PBE predicts that Ga<sub>2</sub>AlSb<sub>3</sub> (Imm2, #44) has a lowest Γ-point phonon frequency excluding acoustic modes (imaginary reported as negative) of 57.66 cm^-1.

PET-OMAD-S (machine-learned potential) predicts that fluorite-type LaH<sub>2</sub> (uniaxial strain ε = +1.5% along [001]) has a lowest Γ-point phonon frequency excluding acoustic modes (imaginary reported as negative) of 652.0 cm^-1.